Simulation summary

Calculations on PbSnSSe [Pmm2] with DFT-PBE yield a lattice constant a of 4.238 Å, a lattice constant b of 6.033 Å and a lattice constant c of 4.421 Å.
Calculations on ordered Sn0.125Si0.875C [No. 216] with DFT (LDA) yield a lattice constant a of 8.831 Å.